Computed values

AM05 run on LaLuTaNbO8 (P2), -2% biaxial strain in the (010) plane finished: directional harmonic mean hole mass ⟨1/m_h*⟩⁻¹ = 1.964 m_e
GGA-PBE run on orthorhombic strontium hafnate (Cmcm), uniaxial strain ∥ [100]: +1%, transverse dimensions constant (remark: doubtful) finished: directional harmonic mean hole mass ⟨1/m_h*⟩⁻¹ = 1.814 m_e
GGA-PBEsol run on Rb2Ca2AsSb (P4mm) (remark: doubtful) finished: directional harmonic mean hole mass ⟨1/m_h*⟩⁻¹ = 1.347 m_e
PBE+D3 run on rutile stannic oxide, uniaxial [100] strain of +1% finished: directional harmonic mean hole mass ⟨1/m_h*⟩⁻¹ = 1.564 m_e
r²SCAN run on hexagonal InGaAl2N4 (P-6m2), pressurized to 8 GPa finished: directional harmonic mean hole mass ⟨1/m_h*⟩⁻¹ = 0.595 m_e
vdW-DF-C09 run on orthorhombic CaCdZn2O4 (Amm2), (010)-plane biaxial strain: -1.5% finished: directional harmonic mean hole mass ⟨1/m_h*⟩⁻¹ = 0.651 m_e, strain energy per atom = 3.395 meV/atom, direction-averaged in-plane stress σ_ip (positive for tension) = -2.557 GPa
GGA-PBEsol run on tetragonal cadmium silicon arsenide (I-42d), keeping the ZnSiAs2 lattice finished: directional harmonic mean hole mass ⟨1/m_h*⟩⁻¹ = 0.184 m_e
GFN1-xTB (tight binding) run on monoclinic zirconium(IV) sulfide (P2_1/c), uniaxial [001] strain of +0.75% finished: directional harmonic mean hole mass ⟨1/m_h*⟩⁻¹ = 0.728 m_e, strain energy per atom = 0.165 meV/atom, uniaxial stress (+ tensile, − compressive) = 0.353 GPa
optB88-vdW run on trigonal Cu2ClBr (P3m1) finished: directional harmonic mean hole mass ⟨1/m_h*⟩⁻¹ = 0.485 m_e
WC run on tetragonal K2NaCl3 (I4/mmm) finished: directional harmonic mean hole mass ⟨1/m_h*⟩⁻¹ = 1.926 m_e
GGA-PBEsol run on cubic perovskite LAO, (001)-plane biaxial strain: +2.4% (remark: doubtful) finished: directional harmonic mean hole mass ⟨1/m_h*⟩⁻¹ = 0.899 m_e
AM05 run on cubic CSiO4 (F-43m) (remark: doubtful) finished: directional harmonic mean hole mass ⟨1/m_h*⟩⁻¹ = 1.401 m_e